Compound  Symmetry  Functional  Remark  ΔHf [eV per atom]
Ag1 S4 Sc1 Zr1  Imma  r2SCAN+rVV10  -  -1.69
ordered Ba0.5Ca0.5AgSn  Imm2  mBEEF  -  -0.61
Mg2 S2 Se1 Te3 Zn4  C2  optB88-vdW  doubtful: it includes the strain energy of another functional's geometry  -0.83
Ag4 La1 Mg2  I4/mmm  GGA-PBEsol  -  -0.29